Simulation summary

crystal & space group & system & theory & result \\
\hline
trigonal PdCo3Au3In5 & P3m1 & - & DFT-LDA & ΔH_f 0.0 eV/atom \\
trigonal Pt3S2Se2Te2 & P3m1 & -1.5% strain applied along the [11-20] axis & LAK & electronic density of states near the Fermi level (within about 0.2 eV) 0.151 states/eV per atom \\